Calculated properties

When CH4 on an otherwise clean Pt(111) surface (intact molecule, surface coverage 0.94 nm^-2) is calculated with r2SCAN+rVV10, the smallest interatomic distance between non-bonded adsorbate H and surface Pt atoms is 2.90 angstrom and the largest-magnitude change in C-H bond length on adsorption (signed) is 0.005 angstrom.